Mo3NbV2S12, sheet by DFT-PBE => mixing energy relative to isostructural MoVS4 and MoNbS4 sheets 2.095 meV atom⁻¹